Simulation summary

Y3Ag4Zn2 (Amm2) | r2SCAN | wavelength of the dip in reflectivity 670 nm | reflectivity at the dip 49 %